crystal & case & method & remark & C_Q(¹⁷O) [MHz] & quadrupolar asymmetry parameter ηQ \\
\hline
amorphous InGaZnO4 cooled from the melt at 270 K/ps & O atom (bonded to 3 In; 3.19 Å from the defect) at an O vacancy holding one H (charge -1; as H on metal; the missing O was bonded to 2 In and 1 Ga; nearest metals Zn at 1.7 Å, In at 2.0 Å, In at 2.5 Å, Zn at 3.0 Å and Ga at 3.5 Å) & DFT (r2SCAN) & such values missed their lab check; a learned potential made the glass; it may ionize in a larger cell; metals trap two of the electrons, and in HSE06 such forms are almost never as stable as charge +1 & 3.74 & 0.17 \\